When the initial uptake of tricarbonyl(trimethylenemethane)ruthenium after the inhibitor benzotriazole (100 Pa; a full layer wherever it stays) on bare TiN(100) versus amorphous SiO2 with 4.1 OH per nm² (precursor at 10 Pa) is calculated with transition-state theory on r2SCAN+rVV10 (no better than guessing on published processes) (remark: this method missed its lab check on sticking probabilities; first steps on ideal surfaces, not a film's selectivity; one patch of a glass that a learned potential made; the reference surface relaxed to a lower form; the slab has a lower form; this approach missed its lab check on selectivity; uptake on SiO2 is rough; uptake on TiN(100) is rough), the lg of the uptake rate on TiN(100) relative to that on SiO<sub>2</sub>, at 150 °C is -65.8, the lg of the uptake rate on TiN(100) relative to that on SiO<sub>2</sub>, at 250 °C is -51.3 and the lg of the uptake rate on TiN(100) relative to that on SiO<sub>2</sub>, at 350 °C is -43.1.